orthorhombic Sc2TiN3 (space group Immm) by rMS-RPBEl → DOS within ~0.2 eV of E_F 0.236 states/eV per atom